CuHgF5 (C2/m), Ag substituting for Hg, 1 in 4
functional: r2SCAN+D3(BJ)-ATM
net spin magnetisation per cell: 1 μB
highest spin moment of any atom: 1.130 μB

Nb2Pt3 (Immm), (001) surface, 21.2 Å film
functional: r²SCAN
mean distance to the closest neighbouring atom: 2.766 Å
film thickness measured between the outermost atomic centers: 19.78 Å
smallest interatomic separation: 2.746 Å

MgYZn (P-62m), (10-10) surface, 6.4 Å film
functional: vdW-DF-cx
remark: doubtful: it includes the strain energy of another functional's geometry
surface energy σ: 1.6 J/m²

tetragonal HfZr5In4 (P4/mmm), (110) face, 8.8 Å film
functional: HSE
mean density of states in a window of roughly ±0.2 eV centred on EF: 0.879 states/eV per atom

BaScAu (P4/nmm)
functional: GGA-PBEsol
volume: 29 Å3/atom

tetragonal NbTaGe2Sb2 (P4mm)
functional: HSE
mean density of states in a window of roughly ±0.4 eV centred on EF: 0.192 states/eV per atom

FeSi2 (Cmce), Ta substituting for Fe (site 2 of 2), 1 in 16
functional: r²SCAN
calculated maximum bandgap in the neighbourhood of the Fermi energy: 0.335 eV
calculated E_LUMO − E_HOMO: 0.291 eV
measured: undoped FeSi2 (β, Cmce): band gap = 0.85 eV (direct)

cubic Mg3Ga (Pm-3m), (111) face, 12.4 Å film
functional: optB86b-vdW
remark: doubtful
mean density of states in a window of roughly ±0.2 eV centred on EF: 0.420 states/eV per atom

rhombohedral RbScS2 (R-3m), (11-20) face, 5.7 Å film
functional: WC
ionization potential: 3.8 eV

rhombohedral La3BiO6 (R-3), S atom occupying an O lattice site (S_O) (site 2 of 2), 1 in 24
functional: HSE
lattice parameter a: 10.21 Å
c-axis lattice parameter: 12.10 Å
average nearest-neighbor distance at the 4-coordinate dopant site: 2.879 Å
change in cell volume per atom: 1.185 %

orthorhombic ScZnGaAl (Pmmm), neutral C at an interstitial site (C_i), 32-atom cell
functional: HSE
mean density of states in a window of roughly ±0.4 eV centred on EF: 0.249 states/eV per atom

cubic Ba2YbNbO6 (Fm-3m), N atom occupying an O lattice site (N_O), 1 in 18
functional: r²SCAN
lattice parameter a: 8.400 Å
average nearest-neighbor distance at the 2-coordinate dopant site: 2.163 Å
change in cell volume per atom: 0.732 %

CaPtP (P-6m2)
functional: GGA-PBEsol
E_form: -1.2 eV atom⁻¹

VB3 (C2/m), Ga substituting for B (4-fold site), 1 in 18
functional: r²SCAN
lattice parameter a: 7.753 Å
b lattice parameter: 2.980 Å
c-axis lattice parameter: 5.964 Å
change in cell volume per atom: 5.229 %

alpha-TeVO4 (P2_1/c), (001) face, 6.0 Å film
functional: r²SCAN
ionization potential: 5.2 eV

triclinic Ag2Ga2SSe3 (P1)
functional: GGA-PBEsol
volume: 23 Å3/atom

tetragonal LiMgRh8Zn2Ga4 (I4/mmm)
functional: PET-OMAD-S (machine-learned potential)
volume: 13 Å3/atom

tetragonal La8Ge5Te (I-4), neutral vacancy on the La sublattice (V_La) (9-fold site), 28-atom cell, from the pure elements
functional: WC
remark: doubtful: it includes the strain energy of another functional's geometry
formation energy: 2.4 eV

trigonal HfPtPd2Te8 (P3m1), neutral Pd-on-Te antisite (Pd_Te) (site 2 of 8), 36-atom cell
functional: r²SCAN
largest displacement magnitude among host-lattice atoms: 0.275 Å

rhombohedral K2InBiCl6 (R3), Sr atom occupying a K lattice site (Sr_K) (site 2 of 2), 1 in 8
functional: r2SCAN+D3(BJ)
calculated maximum bandgap in the neighbourhood of the Fermi energy: 2.082 eV
calculated E_LUMO − E_HOMO: 0.000 eV

tetragonal HfTi5N6 (P4/mmm)
functional: r2SCAN+rVV10
mean density of states in a window of roughly ±0.4 eV centred on EF: 0.402 states/eV per atom

tetragonal Ca5Ge3 (I4/mcm), Pb atom occupying a Ge lattice site (Pb_Ge) (8-fold site), 1 in 12
functional: AM05
remark: doubtful: it includes the strain energy of another functional's geometry
energy of substitution: -0.1 eV

monoclinic CuSnSbSe3 (P2_1/m), (010) face, 8.0 Å film
functional: HSE
ionization potential: 5.3 eV

trigonal PtCuAl (P-3m1)
functional: EAM (force field)
C11: 168.4 GPa
C12: 105.0 GPa
C13: 79.43 GPa
C33: 196.3 GPa
C44: 6.87 GPa

rhombohedral SrMgNiGa (R3m), neutral Ni-on-Mg antisite (Ni_Mg), 32-atom cell, from the pure elements
functional: r²SCAN
formation energy: 0.2 eV

monoclinic Al8N7P (Cm), neutral vacancy on the N sublattice (V_N) (site 6 of 7), 32-atom cell, from the pure elements
functional: r²SCAN
formation energy: 4.5 eV

BaGaGe (P63/mmc), La substituting for Ba (site 2 of 2), 1 in 12
functional: PET-MAD-S 1.6 (machine-learned potential)
energy of substitution: -0.4 eV

hexagonal Co3Ni (P6_3/mmc), neutral H at an interstitial site (H_i), 24-atom cell, Co-rich
functional: vdW-DF2
remark: doubtful: it includes the strain energy of another functional's geometry
formation energy: 0.8 eV

tetragonal SrGa2Al6 (P4/mmm), Ge atom occupying an Al lattice site (Ge_Al) (site 2 of 3), 1 in 24
functional: HSE
mean density of states in a window of roughly ±0.4 eV centred on EF: 0.373 states/eV per atom

tetragonal LiSr2CuO4 (P4/mmm), neutral Cu-on-Li antisite (Cu_Li), 32-atom cell
functional: r²SCAN
mean radial shift ⟨Δr⟩ of the defect's first neighbours (negative if inward): -0.096 Å
largest displacement magnitude among host-lattice atoms: 0.096 Å

InSbSe3, sheet
functional: HSEsol
ionization potential: 5.5 eV

orthorhombic B2NP (Pmn2_1)
functional: HSE
calculated electronic band gap: 1.1 eV